DFT results

Task: estimate the transition-state theory on r²SCAN+rVV10 result for the reaction Si-C + HCl → Si-Cl + H-C of one molecule with one Si-C bond in amorphous SiOCN with 11% H (modelled as Si40O40N18C10H14) (at one 1.88 Å bond picked as typical, with the attacked Si bonded to 2 O and 2 C, and the leaving C to 2 H and 2 Si at angles of 106°, 107° and 120° to the bond) (remark: not checked against measurements; the glass is a bond-switching model; no tunnelling or back reaction).
Answer: log10(A/s⁻¹) at 25 °C (ZPE term included in A) 13.6, log10 of the rate constant in s⁻¹ from the pre-reaction complex at 400 °C -2.2, decadic logarithm of the rate in s⁻¹, normalised per bond, with the dissolved molecules in equilibrium with 1 bar of gas at 400 °C -6.0, log10(A/s⁻¹) at 400 °C (ZPE term included in A) 13.0, log10 of the rate constant in s⁻¹ from the pre-reaction complex at 900 °C 4.1 and decadic logarithm of the rate in s⁻¹, normalised per bond, with the dissolved molecules in equilibrium with 1 bar of gas at 900 °C -0.9

Q: What does transition-state theory on r²SCAN+rVV10 give for the reaction SiCl2* → SiCl* + Cl* (decomposition of an adsorbed fragment; the group's Cl moves to a surface Ge atom that is two bonds from its site) bridging the two atoms of one dimer (Ge and Ge) on otherwise bare Ge(001)-(2×1) (2.56 nm² surface cell) (remark: this method missed its lab check on barriers)?
A: The log10 k (k in s⁻¹) at 300 °C is 5.2, the log10 k (k in s⁻¹) at 400 °C is 6.3 and the log10 k (k in s⁻¹) at 500 °C is 7.1.

Q: What does r²SCAN give for an excess Sb atom in non-crystalline ZrB2 (relaxed from the largest voids, site-averaged) (remark: a learned potential made the glass)?
A: The q_Bader(Sb) at the lowest-barrier saddle point is -0.46 e, the volume of the Bader basin of Sb at the easiest hop's saddle is 23.1 Å^3, the local moment on the Sb atom at the top of the lowest migration barrier is 0 Bohr magnetons and the shortest interatomic distance to Sb at the saddle point of the minimum-barrier jump is 2.16 angstrom.

Q: What does HSE06-D3(BJ)//r²SCAN+rVV10 give for the reaction C2H2(g) → C2H2* (addition to dangling bonds; one C atom bonds to the bare site) at a bare C atom on diamond(001)-2×1, otherwise covered with H (neighbouring C capped by H, 1.01 nm² simulation cell) (remark: r2SCAN+rVV10 missed its lab check on barriers)?
A: The activation barrier from the adsorbed state is 0.28 eV, the transition state energy with respect to the isolated reactants is 0.03 eV and the reverse activation energy is 1.59 eV.

Q: What does optB88-vdW//rev-vdW-DF2 give for the W(110) surface reaction step Zn(C2H5)2(s) + WCl6(s) → Zn(C2H5)2Cl(s) + WCl5(s), with (s) denoting an adsorbed surface species (remark: the same calculation in rev-vdW-DF2 missed its lab check; only an estimate, as no saddle converged)?
A: The energy barrier measured from the isolated adsorbed reactants is 0.53 eV.

Q: What does transition-state theory on PBEsol give for Ir_1 on Pd(111) (remark: the same calculation in r2SCAN+rVV10 missed its lab check on barriers; only a scale, as the barrier is under 3 kT)?
A: The site-to-site jump frequency per path along the easiest direction at 250 °C is 1.9e+11 s⁻¹ and the site-to-site jump frequency per path along the easiest direction at 400 °C is 3.2e+11 s⁻¹.

Q: What does RPBE give for hexagonal CdSe (cadmium(II) selenide) (#186) (wurtzite, uniaxial tension along [2-1-10], all other stress components relaxed)?
A: The true tensile stress σ at ε = 1% is 0.40 GPa, the true tensile stress σ at ε = 2.5% is 0.97 GPa, the true tensile stress σ at ε = 5% is 1.86 GPa, the true tensile stress σ at ε = 7.5% is 2.63 GPa, the true tensile stress σ at ε = 10% is 3.29 GPa and the true tensile stress σ at ε = 12.5% is 3.84 GPa.

Q: What does r²SCAN give for boron-site potassium in zinc-blende boron monophosphide?
A: The Bader charge on K for defect charge state q = +1 is 0.63 e, the Bader charge on K for defect charge state q = 0 is 0.58 e, the Bader charge on K for defect charge state q = -1 is 0.58 e and the Bader charge on K for defect charge state q = -2 is 0.59 e.

Q: What does r²SCAN with semicore states give for an O atom (bonded to 2 In and 1 Ga at 1.87 to 2.15 Å) in amorphous In-Ga-Zn-O (In:Ga:Zn = 1:4:1) (quenched structure 6, no defects) (remark: such values missed their lab check; a learned potential made the glass)?
A: The ¹⁷O quadrupolar coupling constant C_Q is 5.88 MHz.

Q: What does GGA-PBEsol give for the band of the rock of NH2 bonded to two Hf (2 modes per cell) at the reacting site after the step N-H* + HfCl4 → N-HfCl3* + HCl on aminated monoclinic HfO2(001), with 3.8 bridging NH2 and 3.8 bridging OH per nm² (1.1 nm² cell) (remark: such values missed their lab check in r2SCAN+rVV10; the product may have lower forms; less sure, as it couples to atoms that were held)?
A: The harmonic vibrational frequency (intensity-weighted average) is 561 cm⁻¹.

Task: estimate the HSE06 on r²SCAN geometries result for an In atom (bonded to 5 O; 3.53 Å from the defect) at an O vacancy holding one H (charge -1; as H on metal; the missing O was bonded to 1 In and 2 Ga; nearest metals Ga at 1.6 Å, In at 1.7 Å, Ga at 2.1 Å, In at 3.5 Å and In at 3.6 Å) in amorphous In-Ga-Zn-O (In:Ga:Zn = 4:1:1) (remark: such values missed their lab check, which had only other elements; a learned potential made the glass; it may ionize in a larger cell; metals trap two of the electrons, and in HSE06 such forms are almost never as stable as charge +1; the sign means little, as η is near 1).
Answer: nuclear quadrupole interaction constant C_Q(¹¹⁵In) -339 MHz

Task: estimate the HSE06 ΔSCF on r²SCAN geometries result for a Ga atom (neighbours O at 1.81, 1.87 and 1.89 Å; H at 1.61 Å; nearest metal Zn at 3.01 Å; 1.61 Å from the defect) at an O vacancy holding one H (charge +1; as H on metal; the missing O was bonded to 2 In, 1 Ga and 1 Zn; nearest metals Ga at 2.1 Å, In at 2.2 Å, Zn at 2.3 Å, In at 2.9 Å and Ga at 3.5 Å) in amorphous In-Ga-Zn-O (In:Ga:Zn = 2:3:1) (remark: not checked against measurements; a learned potential made the glass; without the cell's charged background, about 0.2 eV higher per unit of positive charge).
Answer: XPS chemical shift ΔE_b of the Ga 2p level relative to its mean in the defect-free film -0.60 eV

Task: estimate the r²SCAN result for the (11-20) facet of hexagonal AlTi2C (#194) (MAX-phase structure, 12.2 Å slab, relaxed in the 1×1 cell, cut between atomic planes 1.53 Å apart, with Ti, Al and C outermost on both sides, for the outermost Ti atom) (remark: may depend on the slab's thickness; r2SCAN probably overstates the clean faces' magnetism).
Answer: outward displacement from the ideal bulk position -0.03 angstrom, lateral displacement relative to the bulk-terminated position 0.10 angstrom, q_Bader 1.24 e, d_min(Ti-C) 2.002 angstrom and atomic moment μ_at 0.38 Bohr magnetons

Task: estimate the TASK result for amorphous In-Mg-Zn-O (In:Mg:Zn = 3:1:2) (remark: a learned potential made the glass; not checked against measurements).
Answer: mean m_e* 0.287 m₀

Task: estimate the RPBE//r²SCAN+rVV10 result for the reaction Ga* + 3 F* + 2 NH3(g) → GaF3(NH3)2(g) at the added Ga atom (originally bonded to 6 F) on GaF3(01-12) surface with one added formula unit of GaF3 (2.01 nm² surface cell) (remark: not checked against measurements).
Answer: ΔE_overall per atom removed -0.98 eV

Q: What does r²SCAN give for a Ge vacancy near the interface of HfO2/SiO2 on Si0.75Ge0.25(001) strained to Si (1.7 Å into the Si0.75Ge0.25 from interface 4, the lower (001) face of Si0.75Ge0.25 against SiO2, at a site bonded to 4 Si, Fermi level at the VBM of Si0.75Ge0.25, against Ge) (remark: one site in one model; includes a wider rearrangement of the stack; the defect moves or rebonds away from this site; not checked against measurements)?
A: The E^f (q = 0) is 1.12 eV and the E^f (q = -1) is 2.08 eV.

Q: What does RPBE ΔSCF on r²SCAN+rVV10 geometries give for a Br atom (bonded to Ti, and to Rh of the surface) of intact adsorbed TiBr4 on pristine rhodium (111) substrate (coverage 1.01 × 10¹⁴ cm⁻²) (remark: its lab check passed, but had no case like this; partly dissociated, with a bond stretched by over 18%)?
A: The E_B(Br 3d5/2) (E_F = 0, calibrated to one experimental line) is 68.87 eV.

Q: What does r²SCAN give for a Zn atom (bonded to 4 O; 3.19 Å from the defect) at an O vacancy (charge +2; the missing O was bonded to 2 In and 1 Zn; nearest metals Zn at 2.3 Å, In at 2.3 Å, In at 2.5 Å, Zn at 3.0 Å and Zn at 3.1 Å) in amorphous indium-zinc oxide (5:1 In:Zn) (remark: not checked against measurements; a learned potential made the glass; without the cell's charged background, about 0.2 eV higher per unit of positive charge; with the core hole its sign may differ)?
A: The initial-state Zn 1s core-level binding energy shift relative to the Zn average in the defect-free film is -0.22 eV and the initial-state Zn 1s core-level binding energy shift relative to the same atom in the defect-free structure is 0.04 eV.

Q: What does LDA on r²SCAN+rVV10 geometries give for an unsupported (101) nanosheet comprising 6 cationic layers of t-ZrO2 (P42/nmc) (indices referred to a 3.6 × 3.6 × 5.2 Å cell, clean surfaces, 2 In substituting for Zr and 1 O vacancy per 45 Å² surface cell, dopants in the second cation layer from the surface) (remark: not checked against measurements)?
A: The dopant solution energy per In atom, bixbyite In2O3 consumed and monoclinic ZrO2 released is 0.363 eV per In and the vacuum-level offset of the doped film minus that of the undoped film (dopant-side face relative to the opposite face) is -0.83 eV.

Q: What does rev-vdW-DF2//r²SCAN+rVV10 give for the reaction SiHMe3 → SiMe3* + H* (dissociative adsorption) on bare Al(111) (1.10 nm² cell) (remark: r2SCAN+rVV10 missed its lab check on barriers)?
A: The activation barrier from the adsorbed state is 0.77 eV, the transition state energy with respect to the isolated reactants is 0.37 eV, the reverse activation energy is 0.34 eV and the energetic span of the reaction path (largest rise from any state to a later one) is 0.77 eV.

Q: What does PBEsol + Landauer transport give for Mo at the Σ3(111)[1-10] symmetric tilt CTB of fcc Ir (substitutional (Ir replaced), solute loading 1.3 atoms per nm²) (remark: the same calculation in r2SCAN missed its lab check on pure metals' clean boundaries; may not be converged)?
A: The excess specific resistance relative to the clean boundary is 0.061 fΩ m², the resistance-area product is 0.157 fΩ m², the R̄ is 23.2 % and the Landauer G/A is 1.472 ×10¹⁵ S/m².

Task: estimate the PBEsol on HSE06 geometries result for a complex of nitrogen-site oxygen and aluminum-site titanium in AlN (aluminium nitride) (charge -1, spin 3/2, about C1 symmetry, nucleus: Al with 4 N at 1.81 to 1.90 Å, 3.2 Å from the atom with the most spin) (remark: the isotropic part lacks core polarization).
Answer: isotropic component of the aluminum-27 hyperfine interaction 14.4 MHz and axial part b of the aluminum-27 hyperfine interaction (A∥ = A_iso + 2b) 0.75 MHz

Task: estimate the transition-state theory with Eckart tunneling on r²SCAN-D4//ωB97X-D3(BJ) result for the gas-phase reaction of Rh(hfac)(CO) with CH4 to give RhH(hfac)(CH3)(CO) (hfac: hexafluoroacetylacetonate) (remark: the same calculation in ωB97M-V missed its lab check on rates; overstated, as the saddle lies below the reactants; may be far slower at low pressure).
Answer: base-10 logarithm of the limiting high-pressure rate constant k_∞ in cm³ molecule⁻¹ s⁻¹ at 100 °C -9.2, base-10 logarithm of the limiting high-pressure rate constant k_∞ in cm³ molecule⁻¹ s⁻¹ at 200 °C -9.2, base-10 logarithm of the limiting high-pressure rate constant k_∞ in cm³ molecule⁻¹ s⁻¹ at 300 °C -9.3 and base-10 logarithm of the limiting high-pressure rate constant k_∞ in cm³ molecule⁻¹ s⁻¹ at 400 °C -9.4

Task: estimate the harmonic transition-state theory on optB88-vdW//rev-vdW-DF2 result for the reaction Al(N(CH3)2)* → Al* + N(CH3)2* on Al/Cu-terminated θ-CuAl2(101) (remark: the same calculation in rev-vdW-DF2 missed its lab check on barriers).
Answer: 200 °C forward rate constant, log10(k/s⁻¹) 8.2, 300 °C forward rate constant, log10(k/s⁻¹) 9.1, 400 °C forward rate constant, log10(k/s⁻¹) 9.7 and base-10 logarithm of the per-site reverse rate constant in s⁻¹ at 300 °C and unit coverages 8.7